DFT results

According to r²SCAN, the Cr interstitial (Cr_i) in cubic AsB (F-43m) (uncharged) has an on-site force constant of Cr (in any direction) of 19.2 eV/Å².